crystal	symmetry	case	functional	remark	result
F3 Li1 Sn1	P2<sub>1</sub>/c	-	BSE on r²SCAN	-	F K-edge linear dichroism 2.28 Mb; E<sub>CBM</sub> − E<sub>peak</sub> for the first F K-edge XANES peak (BSE) 2.1 eV
Cs1 Hg1 Se3 Y1	Cmcm	-	HSEsol	-	total (electronic + ionic) dielectric constant 12.6
Mo2SbAs3O12	Pm	temperature: 900, bands: hse06, carriers: electrons, doping: 19	strained cells' levels (r²SCAN, without spin-orbit coupling)	-	deformation potential Ξ of the conduction band 2.4 eV
monoclinic niobium ditelluride	-	-	r²SCAN, for the best-conducting or the mean polarisation	above a zero of ε1 at 1.42 eV that is too damped to count	lowest plasmon resonance energy (max-conductivity or avg. polarization) 19.51 eV